Simulation summary

With DFT (r2SCAN), we obtain for the Σ57 (445)[1-10] symmetric tilt grain boundary in bcc Mo a smallest distance between two Mo atoms of 2.39 Å. With DFT (r2SCAN), we obtain for the (201)/[010] STGB in C11b MoSi2 a smallest distance between two Mo atoms of 3.08 Å, a shortest Mo–Si interatomic distance of 2.39 Å and a smallest distance between two Si atoms of 2.20 Å. With DFT (r2SCAN), we obtain for a (32-54) twin boundary in MoP with the WC structure a smallest Mo-Mo interatomic spacing of 2.82 Å, a minimum Mo-P distance of 2.34 Å and a smallest P-P interatomic spacing of 2.13 Å. With DFT (r2SCAN), we obtain for Mo solute at the Σ9 (221)[1-10] STGB in fcc Cu (substitutional (Cu replaced), solute loading 5.21 atoms per nm²) (remark: the solute changed the boundary's structure) a smallest distance between two Mo atoms of 2.53 Å, a shortest Mo–Cu interatomic distance of 2.71 Å, a Mo solute Bader net charge of 0.46 e and a dilation normal to the GB plane relative to the clean GB of 0.16 Å.